DFT results

ζ-V4C3 | r2SCAN+D3(BJ)-ATM | ΔH_f: -0.63 eV/atom
BaZrSiO5 (C2/c), neutral O vacancy (site 3 of 3), 32-atom cell | r2SCAN meta-GGA | mean radial displacement of the defect's first coordination shell (positive outward): -0.093 Å | maximum host-atom displacement Δr_max: 0.342 Å
RuCrTa6 (100) (I4/mmm), 4.5 Å thick layer | MACE-MPA-0 (machine-learned potential) | surface energy per unit area: 2.39 J/m2
VHfS2Te2 (P2/m) | r2SCAN meta-GGA | net spin moment: 0.22 μB per atom
NbV2C (Cmcm), (010) surface, 13.2 Å film | vdW-DF3-opt1 | theoretical VBM–CBM gap: 0.00 eV
ordered Fe3Ge0.5Si0.5 (P4/mmm), neutral Va_Ge, 32-atom simulation cell | DFT (PBEsol) | N(E) within ~0.4 eV of E_F: 0.834 states/eV per atom | spin polarisation near the Fermi level: -38.51 % | total spin magnetic moment of the cell: 52.47 Bohr magnetons | largest on-site spin moment: 2.324 Bohr magnetons
Heusler Co2FeGe | PBEsol+SOC | N(E) within ~0.4 eV of E_F: 1.124 states/eV per atom | largest on-site spin moment: 2.795 Bohr magnetons | largest orbital moment magnitude on any atom: 0.071 Bohr magnetons
Al4Cu3PtLa2 (C222), Hg_Al (site 2 of 3), site fraction 1/12 | r2SCAN+rVV10 | N(E) within ~0.4 eV of E_F: 0.595 states/eV per atom
Al4Ga3AuBa2 (P-4m2), La_Ba, site fraction 1/8 | r2SCAN+rVV10+SOC | N(E) within ~0.4 eV of E_F: 0.314 states/eV per atom
NbLu2LaO7 (Cmcm) | SevenNet-0 (machine-learned potential) | Debye temperature from elastic constants: 423.8 K
ZnMnF4 (P2_1/c) | r2SCAN meta-GGA (remark: not the ground state) | largest on-site spin moment: 4.626 Bohr magnetons
Y2PtZn5 (P21/m), Ga substituting for Zn (9-fold site), 1 in 20 | r2SCAN meta-GGA | N(E) within ~0.4 eV of E_F: 0.450 states/eV per atom
SnLiAs (10-11) (R-3m), 14.4 Å thick layer | DFT-LDA | E_vac − E_VBM: 3.78 eV
Co11Pb5 (Pm-3m) | DFT (PBEsol) | N(E) within ~0.4 eV of E_F: 1.278 states/eV per atom | spin polarisation near the Fermi level: -62.80 % | largest on-site spin moment: 1.669 Bohr magnetons | magnetocrystalline anisotropy per atom (positive favours an easy axis over an easy plane): 0.000 meV per atom | magnetocrystalline anisotropy constant K (K > 0 for an easy axis): 0.000 MJ/m³ | μ_orb of the most magnetic element: 0.103 Bohr magnetons
AsS (arsenic(II) sulfide) (C2/m), neutral Va_S, 36-atom supercell, As-rich conditions | rVV10 | E_form: 1.13 eV
Pd3Sc2Y (P4/mmm) | SevenNet-0 (machine-learned potential) | mean atomic volume: 19.5 Å^3/atom
BiInAu (C2/m), Sn_Bi, site fraction 1/8 | r2SCAN+SOC (remark: doubtful: it includes the strain energy of another functional's geometry) | substitution energy E_sub: -0.01 eV
Ga3AlP4 (P3m1), Pb substituting for Al (site 1 of 2), 1 in 6 | WC (remark: doubtful) | total spin magnetic moment of the cell: 0.075 Bohr magnetons | largest on-site spin moment: 0.009 Bohr magnetons
AgKCl3 (C2/c), neutral Ag_i, 30-atom simulation cell | r2SCAN meta-GGA (remark: doubtful) | total spin magnetic moment of the cell: 1 Bohr magnetons
FrAsTeO6 (P312), neutral Li_i, 27-atom simulation cell | r2SCAN meta-GGA (remark: doubtful: the cell's symmetry or starting geometry may have kept it from a lower structure) | maximum host-atom displacement Δr_max: 0.355 Å
MnW4 (100) (I4/m), 10.3 Å thick layer | HSE06 hybrid DFT | theoretical VBM–CBM gap: 0.00 eV
VInF3 (C2/m) | HSEsol | theoretical VBM–CBM gap: 0.00 eV
GaIn6As7 (Cm), P_As (site 3 of 7), site fraction 1/21 | r2SCAN+SOC | substitution energy E_sub: 0.04 eV
MoTi2 (001) (I4/mmm), 4.7 Å thick layer | HSE06 hybrid DFT (remark: doubtful: it includes the strain energy of another functional's geometry) | surface energy per unit area: 1.48 J/m2